At the DFT (r2SCAN) level, BeAl2S4 [I-42m] (species: Li) shows an energy released on reaction with solid lithium of 1.70 eV per Li atom and a first-step mass gain due to Li uptake of 5.4 %.